Calculated properties

crystal, space group, method, result
Ba3SrSb2O9, P-1, r²SCAN, shear modulus 31.5 GPa; Young's modulus 85.1 GPa; Poisson ratio 0.35; density 5.99 g/cm³; hydrostatic bulk modulus 93.8 GPa; universal anisotropy index 1.4
Sc₂RhPt, P4/mmm, r²SCAN, mean Bader charge (Sc) 1.63 e; mean Bader charge (Rh) -1.47 e; mean Bader charge (Pt) -1.79 e